{"compound": "ZrRuCo5Ge6", "space_group": "Cmm2", "method": "SCAN", "remark": "doubtful: it includes the strain energy of another functional's geometry", "ΔHf [eV per atom]": -0.31}